Calculated properties

When CaSn2O3 (#62) is calculated with r²SCAN, the bulk modulus K is 26 GPa.
When ordered Zr0.25Ti0.75 (#191) is calculated with r²SCAN, the bulk modulus K is 99 GPa.
We ran r2SCAN+rVV10 on ordered Mg0.75Cd0.25Se (#31) and found that its bulk modulus K is 51 GPa.
When ordered Mg0.25Cd0.75 (#194) is calculated with LDA, the bulk modulus K is 65 GPa. Experimentally, it has a bulk modulus of 40.1 GPa (Voigt average from measured stiffnesses).
We ran r²SCAN on stannite-type Ag2FeSnS4 and found that its bulk modulus K is 61 GPa.
When Sc5Co2 (#15) is calculated with r²SCAN, the bulk modulus K is 75 GPa.
We ran r2SCAN+U on YMn2O5 (Pbam) and found that its bulk modulus K is 175 GPa.
When Li5Sr3Ag2 (#127) is calculated with r²SCAN, the bulk modulus K is 19 GPa.